Computed values

Task: estimate the r2SCAN+rVV10 result for a neutral Zn atom on Ga's site in clean GaAs(001)-c(4×4)β, strained by +3.0% in its plane (periodic surface cell, 1.35 nm²) (remark: this method missed its lab check; a carrier lies partly on the slab's underside; may include the trapping of the dopant's carrier).
Answer: ΔE_seg, 9th → 3rd atomic layer (< 0 if favourable) -0.35 eV, ΔE_seg, 9th → 5th atomic layer (< 0 if favourable) -0.10 eV and E_seg (atomic layer 9 → 7, negative = favorable) -0.04 eV

Q: What does rev-vdW-DF2//r2SCAN+rVV10 give for a neutral Si atom on Al's site in β phase of the clean AlAs(001)-c(4×4) surface (periodic surface cell, 1.28 nm²) (remark: r2SCAN+rVV10 missed its lab check)?
A: The ΔE_seg, 9th → 3rd atomic layer (< 0 if favourable) is -0.95 eV, the ΔE_seg, 9th → 5th atomic layer (< 0 if favourable) is -0.42 eV and the E_seg (atomic layer 9 → 7, negative = favorable) is -0.23 eV.